Calculated properties

compound; space group; system; method; remark; result
YSc2InN4; Pmmm; +2.25% biaxial strain in the (010) plane; r2SCAN; -; "energy relative to the unstrained structure 13.61 meV/atom; average in-plane stress (σ_xx + σ_yy)/2 (tensile > 0) 7.550 GPa"
BaPbNb2N2O4; I4mm; -; PBEsol; -; "average high-frequency dielectric constant 7.249; static refractive index n(0) averaged over directions 2.692"
CoPtSi4; P4/mmm; -; r2SCAN; -; "average DOS within approximately ±0.2 eV of the Fermi level 0.202 states/eV per atom; ħω_p (directional average) 5.138 eV; basal-plane Drude plasma energy ħω_p 5.401 eV; c-axis unscreened plasma energy 4.568 eV; mean ρ_0 × λ over crystal directions 16.27 10⁻¹⁶ Ω m²; ρλ perpendicular to the c-axis 15.21 10⁻¹⁶ Ω m²"
MgBe2As2; P-3m1; -; LAK; -; volume 16.1 Å³ per atom
Rb2MnBr4; I4/mmm; -; r²SCAN+rVV10; not the ground state; calculated band gap 2.17 eV
Na5H4Cl; Immm; -; r²SCAN+D4; doubtful: it includes the strain energy of another functional's geometry; enthalpy of formation -0.64 eV/atom
ScGeO; P4/nmm; -; PBEsol; -; volume 14.0 Å³ per atom
thallous hexafluorophosphate; R-3; -; r2SCAN; without LO-TO splitting; ω_max(Γ) 793 cm^-1
Cd6S3SeTe2; P3m1; -; r2SCAN; -; "lowest ω_opt(Γ) (< 0 if imaginary) 20.36 cm^-1; mean phonon thermal conductivity κ_ph at a temperature of 300 K 3.241 W/m·K; phonon thermal conductivity perpendicular to the c-axis at 300 K 3.600 W/m·K; orientation-averaged phonon thermal conductivity at 300 K for isotopically pure material 3.291 W/m·K"
Fr2LuAgBr6; Fm-3m; -0.75% uniaxial strain along [110]; r2SCAN; -; "theoretical density 5.698 g/cc; mean NN distance 2.991 angstrom; minimum first-shell coordination distance d_min of Ag 2.858 angstrom; maximum distance from Ag to its first-shell neighbors 2.879 angstrom; mean ε_trans 0.239 %"
H3F2; P1; at 6 GPa; rVV10; -; volume 7.4 Å³ per atom
Rb3SeF; Pm-3m; -; r²SCAN+D3(BJ); -; volume 30.3 Å³ per atom
K2CaMgF6; Fm-3m; -; PBEsol; -; "lowest ω_opt(Γ) (< 0 if imaginary) -62.00 cm^-1; average high-frequency dielectric constant 2.110; static refractive index n(0) averaged over directions 1.453; birefringence (n_e − n_o) 0.000"
YRhP; P-62m; -; r2SCAN; -; enthalpy of formation -1.35 eV/atom
RaSrF2; R-3m; -; PET-MAD-S 1.6 (machine-learned potential); -; "single-crystal elastic constant C44 16.32 GPa; polycrystalline Poisson's ratio ν (Hill average) 0.289; polycrystalline longitudinal elastic wave velocity v_l 3.677 km s⁻¹; v_t (polycrystal) 2.003 km s⁻¹; θ_D^el 212.0 K"
TiSiC2; P63mc; at 10 GPa; r2SCAN; -; "lowest ω_opt(Γ) (< 0 if imaginary) 103.7 cm^-1; mean phonon thermal conductivity κ_ph at a temperature of 300 K 86.37 W/m·K; phonon thermal conductivity perpendicular to the c-axis at 300 K 103.2 W/m·K; lattice thermal conductivity κ_L along c at 300 K 52.60 W/m·K; orientation-averaged phonon thermal conductivity at 300 K for isotopically pure material 92.44 W/m·K"
Ba2CuNiO4; C2/m; -3% biaxial strain in the (001) plane; SevenNet-l3i5+D3(BJ) (machine-learned potential); -; lowest ω_opt(Γ) (< 0 if imaginary) 60.71 cm^-1
SnGeSi4; I-4m2; +3.6% shear strain between [110] and [001]; r2SCAN; without LO-TO splitting; ω_max(Γ) 469 cm^-1
CaAuGe; P-6m2; on the lattice of BaAuGe; PBEsol; without LO-TO splitting; ω_max(Γ) 171 cm^-1
Fr2RbBiH2F4; I4/mmm; -; PET-MAD-S 1.6 (machine-learned potential); -; volume 24.2 Å³ per atom
Ca2YCu3; P4/mmm; -; PET-MAD-S 1.6 (machine-learned potential); without LO-TO splitting; ω_max(Γ) 186 cm^-1
BaSrAl2Ga2O8; P-3; +1% biaxial strain in the (0001) plane; r²SCAN+SOC; -; volume 14.2 Å³ per atom
MgTiPd2; Fm-3m; -; r2SCAN; without LO-TO splitting; ω_max(Γ) 291 cm^-1
Y2SSe2; Immm; on the lattice of Sc2SSe2; HSE06; -; calculated band gap 1.11 eV
KRbCdZn2Se4; Cm; on the lattice of KRbMgZn2Se4; r²SCAN+D4; -; calculated band gap 1.97 eV
MgTaN2; R-3m; -; r²SCAN+D3(BJ); -; volume 10.2 Å³ per atom
ZrMo2SiC4; P3m1; -0.5% biaxial strain in the (10-10) plane; PET-OMat-S (machine-learned potential); -; "energy relative to the unstrained structure 0.562 meV/atom; average in-plane stress (σ_xx + σ_yy)/2 (tensile > 0) -1.356 GPa"
In6NP4As; R3; +2% biaxial strain in the (0001) plane; SevenNet-l3i5+D3(BJ) (machine-learned potential); -; volume 24.4 Å³ per atom
Pd2Ga2Ge; P-3m1; -; PBEsol+DMFT; -; calculated band gap 0.00 eV
Ti4Co7Ni; P2/m; -; r2SCAN; -; "unit-cell edge length a 4.653 angstrom; b-axis lattice constant 4.663 angstrom; c lattice constant 6.585 angstrom; theoretical density 7.702 g/cc; mean NN distance 2.451 angstrom; β (conventional cell) 90.20 degrees"
ZrCu2Ga; Fm-3m; -0.75% uniaxial strain along [111]; r2SCAN; -; "unit-cell edge length a 6.174 angstrom; theoretical density 8.129 g/cc; mean NN distance 2.650 angstrom; minimum first-shell coordination distance d_min of Zr 2.669 angstrom; maximum distance from Zr to its first-shell neighbors 2.675 angstrom; mean ε_trans 0.234 %"
RbMgSb; P4/nmm; at 0.5 GPa; PBEsol; -; volume 32.5 Å³ per atom